Calculated properties

[HSE06] CaMnIrO4 (#10) (remark: doubtful: it includes the strain energy of another functional's geometry): mixing enthalpy with respect to Cmmm Ca2IrO4 and Cmmm Mn2IrO4 = -70.92 meV atom⁻¹